Calculated properties

monoclinic InAl2N3 (010) (space group Cc, no. 9), 4.9 Å thick film / HSE06 / surface energy 2.0 J/m²
monoclinic Hf2CoAu (010) (space group P21/m, no. 11), 6.2 Å thick film / SevenNet-l3i5 (machine-learned potential) / surface energy 1.4 J/m²
tetragonal CaLa (110) (space group P4/nmm, no. 129), 7.9 Å thick film / MACE-MPA-0 (machine-learned potential) / surface energy 0.6 J/m²
TlFeS2 (space group C2/m), (100) surface, 15.1 Å film / HSE06 (remark: not the ground state; doubtful: it includes the strain energy of another functional's geometry) / surface energy 0.1 J/m²
Cs4RuO4 (space group I4/m), (100) surface, 8.5 Å film / HSE06 (remark: not the ground state) / surface energy 0.3 J/m²
hexagonal Ti4AuAsN2 (11-20) (space group P-6m2, no. 187), 4.6 Å thick film / r2SCAN / surface energy 1.8 J/m²
trigonal VCo2NiSi5 (11-20) (space group P3m1, no. 156), 5.6 Å thick film / HSE06 (remark: doubtful: it includes the strain energy of another functional's geometry) / surface energy 2.1 J/m²
HfMnIr2 (space group Fm-3m), (110) surface, 6.7 Å film / r2SCAN+rVV10 / surface energy 2.5 J/m²
BiSF (space group P63mc), (11-20) surface, 8.1 Å film / PBEsol / surface energy 0.4 J/m²
rhombohedral ordered Mg0.4Zn0.6S0.8Te0.2 (11-20) (space group R3m, no. 160), 7.9 Å thick film / r2SCAN+rVV10 (remark: doubtful: it includes the strain energy of another functional's geometry) / surface energy 0.4 J/m²
orthorhombic YNiIn2 (001) (space group Cmcm, no. 63), 14.5 Å thick film / LDA (remark: doubtful: it includes the strain energy of another functional's geometry) / surface energy 1.6 J/m²
D022 TaNi3 (100) (space group I4/mmm, no. 139), 5.4 Å thick film / LDA (remark: doubtful: it includes the strain energy of another functional's geometry) / surface energy 3.2 J/m²